Simulation summary

crystal & space group & functional & result \\
\hline
monoclinic zinc zirconium fluoride Zn$_{2}$ZrF$_{8}$ & C2/m & rSCAN & theoretical bandgap energy 5.33 eV \\
rhombohedral ordered Zn$_{0.25}$Cd$_{0.75}$O$_{2}$ & R$\bar{3}$ & GGA-PBEsol & isotropic aggregate V$_{P}$ 5.449 km/s; polycrystalline shear wave velocity 2.620 km/s; Debye temperature from elastic constants 386.2 K \\